An O atom (bonded to 1 In, 1 Ga and 1 Zn; 3.84 Å from the defect) at an O vacancy holding two H (charge +2; as one H on metal and a hydroxyl; the missing O was bonded to 1 In, 1 Ga and 1 Zn; nearest metals Zn at 1.9 Å, In at 2.1 Å, Ga at 2.7 Å, Zn at 3.4 Å and Zn at 3.4 Å) in underdense amorphous InGaZnO4 of density 5.53 g/cm³ was studied in r²SCAN (remark: not checked against measurements; a learned potential made the glass; without the cell's charged background, about 0.2 eV higher per unit of positive charge; with the core hole its sign may differ), where its initial-state O 1s binding-energy shift (relative to its element's mean in the defect-free film) equals 0.02 eV and its initial-state O 1s binding-energy shift (relative to the same atom without the defect) equals 0.03 eV. the surface reaction cyclo[C(CC)CHCHC(CH2)CHCH](ads) → cyclo[C(CC)CHCHC(CH)CHCH](ads) + H(ads) on Ru(0001) was studied in RPBE//rev-vdW-DF2 (remark: not checked against measurements), where its reaction energy (each species adsorbed separately) equals 0.07 eV. Within PBE0-D3(BJ)//ωB97X-D3(BJ), the gas-phase dissociative ionization e⁻ + PhCF3 → C7H4F3 (SMILES FC(F)(F)c1[c]cccc1) + H⁺ + 2 e⁻ (parent molecule: trifluoromethylbenzene) is found to have a thermochemical threshold energy at 0 K of 18.35 eV. Within r²SCAN+rVV10, Ba-substituted perovskite SrTiO3 (3 Ba on Sr sites per 4 formula units) (lowest arrangement found, (001) film at +2% biaxial strain, space group Pmm2, pseudocubic axes a ≤ b) (remark: not checked against measurements; for one orientation of the dopants) is found to have a lattice constant a of 4.058 Å, a lattice constant b of 4.058 Å, a lattice constant c of 3.904 Å, a volume per formula unit of 64.28 Å³ and a mean bond angle at the anions that join octahedra of 171.2 degrees. One HCl molecule in organosilicate glass (SiCOH) with CH2 as a quarter of its bridges (modelled as Si32C16O48H32) (at one cell's bottleneck, in a ring of 10 Si, 3 C and 7 O atoms, centred 1.3 Å from the nearest atom of the undisturbed glass, closest contact H to O 1.71 Å) was studied in rev-vdW-DF2 on r²SCAN+rVV10 geometries (remark: not checked against measurements; the glass is a bond-switching model; the top is approximate, as no saddle converged), where its barrier to permeation (highest point of the easiest path through the glass, relative to the free gas) equals 1.21 eV and its barrier to diffusion (highest point of the easiest path through the glass, relative to the lowest site) equals 1.71 eV. TaBr5 + SiH2Cl2 → TaHBr4 + SiHBrCl2 (gas-phase ligand exchange) was studied in transition-state theory with Eckart tunneling on PBE0-D3(BJ)//ωB97X-D3(BJ) (remark: not checked against measurements), where its log10 of the rate constant in cm³ molecule⁻¹ s⁻¹ (100 °C, high-pressure limit) equals -23.2, its log10 of the rate constant in cm³ molecule⁻¹ s⁻¹ (200 °C, high-pressure limit) equals -21.5, its log10 of the rate constant in cm³ molecule⁻¹ s⁻¹ (300 °C, high-pressure limit) equals -20.4 and its log10 of the rate constant in cm³ molecule⁻¹ s⁻¹ (400 °C, high-pressure limit) equals -19.7. Within r²SCAN + T-matrix and Boltzmann transport, a Ca-on-Ga substitution (CaGa) in zinc blende GaAs (charge -1, no free-carrier scattering, 1e20 defects/cm³) (remark: this method missed its lab check on dopants that give free carriers) is found to have a mean phonon-defect scattering rate from the mass change alone (0.5 THz) of 0.0020 ns⁻¹, a mean phonon-defect scattering rate from the mass change alone (1 THz) of 0.036 ns⁻¹, a mean phonon-defect scattering rate from the mass change alone (1.5 THz) of 0.25 ns⁻¹, a mean phonon-defect scattering rate from the mass change alone (2 THz) of 1.7 ns⁻¹, a mean phonon-defect scattering rate from the mass change alone (3 THz) of 10 ns⁻¹ and a mean phonon-defect scattering rate from the mass change alone (4 THz) of 1.8 ns⁻¹. Within r²SCAN ΔSCF, interstitial W in monoclinic HfO2 in P21/c (charge +2, atom: Hf with 7 O at 2.04 to 2.31 Å and 1 W at 2.55 Å, 2.5 Å from the defect) (remark: such values missed their lab check, which had only other elements; the frozen core may make Hf's shifts 10 to 20% too large) is found to have an initial-state part of the Hf 4f shift (relative to the perfect crystal) of -0.28 eV. O on S's site in 1T-HfS2 in P-3m1 was studied in DD-RSH-CAM, where its only stable charge equals 0.00 e. Within PBE0-D3(BJ)/SMD//B3LYP-D4, the aqueous cleavage of the Si-O bond of Si(OPO(OH)2)(OSiH3)2-OSiH3 (a cluster model of SiO2) by acid hydrolysis with H3O⁺ (3 further explicit waters, etchant at 1 mol/L, associative path) (remark: this method missed its lab check; the change with temperature is unreliable; probably too high, as the hydronium must stay beside the bond) is found to have a log10 of the Eyring rate per bond in s⁻¹ (80 °C, 1 mol/L of etchant) of 1.6 and a log10 of the Eyring rate per bond in s⁻¹ (160 °C, 1 mol/L of etchant) of 1.5. Within ωB97X-D3(BJ), gaseous Hf(OMe)2⁺ (doublet, cation of: dimethoxohafnium) is found to have a Hf-O distance (center to ligand) of 1.844 Å and a O-Hf-O angle of 113 degrees. CH3CH(ads) → CH3(ads) + CH(ads) on Pt(111) was studied in r²SCAN+rVV10//rev-vdW-DF2 (remark: not checked against measurements), where its reaction energy (each species adsorbed separately) equals -0.52 eV. Within r²SCAN, a Ga atom (bonded to 5 O at 1.86 to 2.09 Å) in a-InGaO (In:Ga = 1:5) (defect-free, quenched sample 1) (remark: such values missed their lab check; a learned potential made the glass) is found to have a quadrupole coupling C_Q of ⁷¹Ga of 19.4 MHz and a field-gradient asymmetry η of 0.21. BaMg4Si3 in P4/mmm (r2SCAN structure) was studied in r²SCAN + Boltzmann transport with a constant relaxation time (remark: this method missed its lab check on Hall coefficients for a constant mean free path), where its ordinary weak-field Hall coefficient at 295 K (negative if electron-like) (field along a) equals 49.5 ×10⁻¹⁰ m³/C, its ordinary weak-field Hall coefficient at 295 K (negative if electron-like) (field along c) equals -70.8 ×10⁻¹⁰ m³/C and its ordinary weak-field Hall coefficient at 295 K (negative if electron-like) (averaged over directions) equals 9.40 ×10⁻¹⁰ m³/C. Within RPBE//r²SCAN+rVV10, the reaction Zn* + 2 F* + H(Me2amd)(g) → Zn vacancy + ZnF(Me2amd)(g) + HF(g) (Me2amd = N,N'-dimethylacetamidinate) at a top Zn atom (originally bonded to 5 F) on ZnF2(110) surface (1.65 nm² cell) (remark: r2SCAN+rVV10 missed its lab check on which materials etch) is found to have an overall reaction energy per atom removed of 1.86 eV. Within ωB97M-V//ωB97X-D3(BJ), gaseous BMe(AsH3) (name: (arsine)(methyl)boron) (remark: not checked against measurements; a ground state's spin is unsure) is found to have a vertical ionization energy of 7.85 eV and an adiabatic ionization energy of 6.58 eV.